First-principles data

crystal	space group	system	functional	theoretical smallest direct gap [eV]	experiment
KO4Cl	Pnma	(001) surface, 7.3 Å film	HSE06@PBE	7.651	bulk KO4Cl (Pnma): band gap = 6.0 eV (approximate value)